DFT results

When Mg<sub>8</sub>Ti<sub>3</sub>TaCO<sub>7</sub>N<sub>4</sub> (space group P3m1) is calculated with DFT (r2SCAN), the reflectivity at 555 nm is 11 %. We ran DFT (r2SCAN) on Ti<sub>7</sub>Si<sub>4</sub>N<sub>13</sub> (space group R-3m) and found that its reflectivity at 555 nm is 14 % and its reflectivity difference ΔR between polarisations at λ = 555 nm is 9 points.